DFT results

## Pd(111) (clean surface), surface Pd atom (bonded to 9 Pd, and to N of the adsorbate; 0.2 Å above the adsorbate-free surface's top heavy atom; one of 2 alike) beside the adsorbed product of the step Ti(NMe2)4 → Ti(NMe2)3* + NMe2*, adsorption density 0.95 nm⁻²
RPBE ΔSCF on r2SCAN+rVV10 geometries results
remark: its lab check passed, but had no case like this; the product may have lower forms
core-level Pd 3d5/2 binding energy (from the Fermi level, calibrated to one measured line): 335.22 eV
core-level Pd 3d5/2 binding-energy shift (relative to the substrate's own line): 0.13 eV